{"formula": "Ca2AgAu3Zn4", "sg": "P-4m2", "xc": "r²SCAN", "CIELAB lightness L*": 89, "CIELAB a*": 1, "b*": 2, "C*": 2}
{"formula": "rhombohedral Ag4LaMgZn2", "sg": "R-3m, No. 166", "xc": "r²SCAN", "CIELAB lightness L*": 87, "CIELAB a*": 0.00, "b*": 12, "C*": 12}
{"formula": "rhombohedral Au3Sn2Yb2", "sg": "R-3m, No. 166", "xc": "r²SCAN", "CIELAB lightness L*": 83, "CIELAB a*": -3, "b*": 3, "C*": 5}
{"formula": "tetragonal LaRh4Si4Y", "sg": "P4/mmm, No. 123", "xc": "r²SCAN", "CIELAB lightness L*": 75, "CIELAB a*": 1, "b*": 8, "C*": 8}
{"formula": "CaLaPd4Sn2", "sg": "P-6m2", "xc": "r²SCAN", "CIELAB lightness L*": 69, "CIELAB a*": 9, "b*": 5, "C*": 11}
{"formula": "orthorhombic Ag2NSr5", "sg": "Fmmm, No. 69", "xc": "r2SCAN+rVV10", "CIELAB lightness L*": 64, "CIELAB a*": 9, "b*": -4, "C*": 9}
{"formula": "Y2ScNiCu2Al3", "sg": "Amm2", "xc": "r²SCAN", "CIELAB lightness L*": 78, "CIELAB a*": 0.00, "b*": 2, "C*": 2}
{"formula": "Cu4As", "sg": "I4/m", "xc": "r²SCAN", "CIELAB lightness L*": 83, "CIELAB a*": 1, "b*": 3, "C*": 3}
{"formula": "orthorhombic NiSe5Ta", "sg": "Cmcm, No. 63", "xc": "r2SCAN+rVV10", "CIELAB lightness L*": 74, "CIELAB a*": -3, "b*": 12, "C*": 13}
{"formula": "hexagonal MgNi2Sn", "sg": "P63/mmc, No. 194", "xc": "r²SCAN", "CIELAB lightness L*": 78, "CIELAB a*": -4, "b*": 14, "C*": 15}
{"formula": "trigonal EuSe3Sr2", "sg": "P-3m1, No. 164", "xc": "r2SCAN+rVV10", "CIELAB lightness L*": 48, "CIELAB a*": 1, "b*": -5, "C*": 5}
{"formula": "hexagonal C2InTeZr4", "sg": "P-6m2, No. 187", "xc": "r²SCAN", "CIELAB lightness L*": 74, "CIELAB a*": -2, "b*": 10, "C*": 10}
{"formula": "rhombohedral Ge3PSe3Y8", "sg": "R-3m, No. 166", "xc": "r2SCAN+rVV10", "CIELAB lightness L*": 66, "CIELAB a*": 4, "b*": 4, "C*": 6}
{"formula": "tetragonal CeIrSi2Tc", "sg": "I-4m2, No. 119", "xc": "r²SCAN", "CIELAB lightness L*": 75, "CIELAB a*": -4, "b*": 4, "C*": 6}
{"formula": "monoclinic N6YZr5", "sg": "C2/m, No. 12", "xc": "r²SCAN", "CIELAB lightness L*": 96, "CIELAB a*": -8, "b*": 22, "C*": 24}
{"formula": "tetragonal Ca2InNSn", "sg": "P4/mmm, No. 123", "xc": "r²SCAN", "CIELAB lightness L*": 80, "CIELAB a*": -3, "b*": 5, "C*": 6}
{"formula": "Cs2Hg2SnI4", "sg": "I4/mmm", "xc": "r2SCAN+rVV10", "CIELAB lightness L*": 59, "CIELAB a*": 0.00, "b*": 4, "C*": 4}
{"formula": "orthorhombic GaPd2Sc2", "sg": "Immm, No. 71", "xc": "r²SCAN", "CIELAB lightness L*": 73, "CIELAB a*": 5, "b*": 7, "C*": 8}
{"formula": "TaRuSi", "sg": "P-62m", "xc": "r²SCAN", "CIELAB lightness L*": 80, "CIELAB a*": -3, "b*": 1, "C*": 3}
{"formula": "tetragonal CaGeIn2", "sg": "P4/mmm, No. 123", "xc": "r²SCAN", "CIELAB lightness L*": 90, "CIELAB a*": 1, "b*": 2, "C*": 2}
{"formula": "tetragonal Al11Ti5", "sg": "P4mm, No. 99", "xc": "r²SCAN", "CIELAB lightness L*": 79, "CIELAB a*": 0.00, "b*": 1, "C*": 1}
{"formula": "Ba2Pd4CuSb3", "sg": "P-4m2", "xc": "r²SCAN", "CIELAB lightness L*": 73, "CIELAB a*": -2, "b*": 12, "C*": 12}
{"formula": "Y8Ge3Te4Se", "sg": "R-3m", "xc": "r2SCAN+rVV10", "CIELAB lightness L*": 65, "CIELAB a*": 2, "b*": 3, "C*": 3}
{"formula": "tetragonal Ga6LaPd", "sg": "P4/mmm, No. 123", "xc": "r²SCAN", "CIELAB lightness L*": 79, "CIELAB a*": 1, "b*": -1, "C*": 2}